Simulation summary

We ran HSE06@PBE on tetragonal HfO₂ and found that its theoretical minimum direct band gap is 6.562 eV. Experiment gives HfO2 (phase not stated) a smallest direct gap of 5.9 eV.

We ran GGA-PBE on TiO₂ in Fd3̄m, #227 (uniaxial strain ε = -0.8% along [001]) and found that its theoretical minimum direct band gap is 3.224 eV. Experimentally, unstrained TiO2 (anatase, I41/amd) has a smallest direct gap of 3.5 eV.